{"compound": "monoclinic Al2Ga3InN6", "space_group": "No. 8", "system": "+1.5% (010) biaxial strain", "method": "PET-OMat-S (machine-learned potential)", "strain energy E_s [meV per atom]": 5.755, "⟨σ_∥⟩ (tension positive) [GPa]": 5.091}